Computed values

Task: estimate the DFT-r2SCAN result for tetragonal RhSbO4 (No. 109).
Answer: density 7.15 g/cm³, energy above competing phases -43 meV/atom and cohesive energy 4.53 eV/atom

Task: estimate the r²SCAN+rVV10 result for Tl2BeGeTe4 (I-42m).
Answer: density 7.04 g/cm³, energy above competing phases 19 meV/atom and cohesive energy 3.12 eV/atom

Q: What does DFT-r2SCAN give for Ce2Co15Ni2 (R-3m)?
A: The density is 8.77 g/cm³, the energy above competing phases is 34 meV/atom, the cohesive energy is 4.69 eV/atom and the states at Fermi level is 1.09 per eV per atom.

Q: What does DFT-r2SCAN give for Pt7Ag4 (C2/m)?
A: The density is 17.10 g/cm³, the energy above competing phases is 26 meV/atom, the cohesive energy is 4.69 eV/atom and the states at Fermi level is 0.74 per eV per atom.

Task: estimate the DFT-r2SCAN result for trigonal hafnium cobalt copper germanide (Hf2CoCuGe2) (No. 156).
Answer: density 11.05 g/cm³, energy above competing phases 13 meV/atom, cohesive energy 5.43 eV/atom and states at Fermi level 0.11 per eV per atom

Q: What does DFT-r2SCAN give for B19 MoRh (Pmma)?
A: The density is 11.40 g/cm³, the energy above competing phases is 0 meV/atom, the cohesive energy is 5.73 eV/atom and the states at Fermi level is 0.74 per eV per atom.

Q: What does r²SCAN+rVV10 give for ullmannite-type BiIrSe?
A: The density is 12.64 g/cm³, the energy above competing phases is -79 meV/atom and the cohesive energy is 4.61 eV/atom.
In experiments on it, the density is 12.82 g/cm³ (pyrite type, 298 K, ordered, X-ray density).

Q: What does r²SCAN+rVV10 give for trigonal GaSiS3 (No. 162)?
A: The density is 3.23 g/cm³, the energy above competing phases is 107 meV/atom and the cohesive energy is 4.07 eV/atom.

Task: estimate the DFT-r2SCAN result for tetragonal yttrium gallium oxide (Y4Ga2O) (No. 139).
Answer: density 5.26 g/cm³, energy above competing phases 69 meV/atom, cohesive energy 4.89 eV/atom and states at Fermi level 0.25 per eV per atom

Q: What does DFT-r2SCAN give for tetragonal Ti-Fe-Ni compound TiFeNi6 (No. 123)?
A: The density is 8.50 g/cm³, the energy above competing phases is 36 meV/atom, the cohesive energy is 4.92 eV/atom and the states at Fermi level is 0.59 per eV per atom.

Task: estimate the DFT-r2SCAN result for trigonal manganese titanium oxide (Mn2TiO6) (No. 162).
Answer: density 4.96 g/cm³, energy above competing phases 30 meV/atom and cohesive energy 5.55 eV/atom

Task: estimate the rev-vdW-DF2 result for Bi2GeTe4 (R-3m).
Answer: density 7.30 g/cm³ and energy above competing phases 4 meV/atom
Measurements on it find a density of 7.54 g/cm³ (hexagonal).